With G0W0@r²SCAN, we obtain for SrCdSb2 (P4/nmm) a G0W0 electron inelastic mean free path at 5 eV of 2.0 nm, a G0W0 hole lifetime at 2 eV of 11.9 fs and a hot-hole inelastic mean free path λh at 2 eV from one-shot GW of 6.8 nm.
With r²SCAN+rVV10, we obtain for CsLaHgTe3 (Cmcm) a bulk modulus B0 of 20 GPa.
With time-dependent r²SCAN, we obtain for MnCN2 (R-3m) an energy of the dominant peak in the electron energy-loss spectrum from time-dependent DFT of 22.6 eV.
Calculations on Gd5Ru2O12 (C2/m) with Meep, on r²SCAN with the gap of HSE06 yield a polarization contrast ratio of the wire grid at a wavelength of 193 nm of 24.0 dB and an optical transmittance of the wire grid at a wavelength of 193 nm of 29 %.